Calculated properties

According to vdW-DF-cx, hafnium vanadium carbide (HfV₂C₂) in R3̄m, No. 166 has a ΔH_f of -0.6 eV atom⁻¹.
According to WC, Li₃F₂Cl in P3̄m1, No. 164 has a ΔH_f of -2.6 eV atom⁻¹.
According to DFT-PBEsol, Cs₂Al₂P₂S in C2/m, No. 12 has a ΔH_f of -0.8 eV atom⁻¹.
At the TM level, intermetallic Pt₂CuAl in Pmmm, No. 47 shows a ΔH_f of -0.7 eV atom⁻¹.
At the DFT-r2SCAN level, intermetallic MgPdCuGa in F4̄3m, No. 216 shows a ΔH_f of -0.4 eV atom⁻¹.
At the r²SCAN+D3(BJ) level, strontium magnesium hafnium oxide (SrMg₂Hf₂O₇) in I4/mmm, No. 139 (remark: doubtful: it includes the strain energy of another functional's geometry) shows a ΔH_f of -3.4 eV atom⁻¹.
According to WC, SrAuGe3 in I4mm has a ΔH_f of -0.5 eV atom⁻¹.
According to DFT-PBEsol, beryllium zinc telluride (BeZn₃Te₄) in I4̄2m, No. 121 has a ΔH_f of -0.4 eV atom⁻¹.